{"compound": "tungsten nitride (WN₂)", "space_group": "P6₃/mmc", "system": "uniaxial ε_[0001] = +2.4%, ε⊥ = 0", "method": "DFT-PBE", "strain-induced change in total energy [meV/atom]": 15.74, "σ_uniaxial (tensile > 0) [GPa]": 21.64}
{"compound": "CdI2", "system": "sheet, -1% biaxial strain in its plane", "method": "DFT (LDA)", "strain-induced change in total energy [meV/atom]": 1.317, "average in-plane stress (tensile positive) [N/m]": -0.426}
{"compound": "Nb₄VC₂N₃", "space_group": "P6̄m2", "system": "uniaxially strained by -2.25% along [112̄0]", "method": "PET-MAD-S 1.6 (machine-learned potential)", "strain-induced change in total energy [meV/atom]": 7.891, "σ_uniaxial (tensile > 0) [GPa]": -10.75}
{"compound": "WMoS₃Te", "space_group": "P3m1", "system": "biaxially strained by -3% in the (0001) plane", "method": "PBE+D3(BJ)", "strain-induced change in total energy [meV/atom]": 29.81, "mean in-plane stress σ∥ (positive = tensile) [GPa]": -8.768}
{"compound": "InGa3Al2N6", "space_group": "R3", "system": "+3% biaxial strain in the (0001) plane", "method": "PET-OMAD-S (machine-learned potential)", "strain-induced change in total energy [meV/atom]": 23.67, "mean in-plane stress σ∥ (positive = tensile) [GPa]": 10.26}
{"compound": "Cd₃Zn₃Se₂Te₄", "space_group": "P3m1", "system": "uniaxially strained by +1% along [11̄00]", "method": "SevenNet-0 (machine-learned potential)", "strain-induced change in total energy [meV/atom]": 0.348, "σ_uniaxial (tensile > 0) [GPa]": 0.366}
{"compound": "NaCl-type LuN", "system": "biaxially strained by +0.8% in the (001) plane", "method": "PET-OMat-S (machine-learned potential)", "strain-induced change in total energy [meV/atom]": 1.996, "mean in-plane stress σ∥ (positive = tensile) [GPa]": 2.922}
{"compound": "magnesium zinc cadmium oxide (Mg₄ZnCdO₆)", "space_group": "Pm", "system": "biaxially strained by +1% in the (001) plane", "method": "MACE-MPA-0 (machine-learned potential)", "strain-induced change in total energy [meV/atom]": 1.970, "mean in-plane stress σ∥ (positive = tensile) [GPa]": 2.977}